formula & space group & system & method & effective elastic constant of the slowest sound wave at a biaxial strain of 10% [GPa] \\
\hline
Al & Fm-3m & in biaxial tension in (111), equal strains in the plane, free along its normal & DFT-r2SCAN & 10.0 \\